{"formula": "migration of Ti along a Σ3 [1-10](112) symmetric tilt grain boundary in fcc-Al", "xc": "RPBE", "remark": "the same calculation in r2SCAN missed its lab check", "migration barrier of the pair of substitutional Ti and a vacancy on Al sites (along [1-10]) [eV]": 1.05, "migration barrier of the pair of substitutional Ti and a vacancy on Al sites (along [11-1]) [eV]": 1.41, "migration barrier of the Ti interstitial or interstitialcy (along [1-10]) [eV]": 0.83, "migration barrier of the Ti interstitial or interstitialcy (along [11-1]) [eV]": 1.12}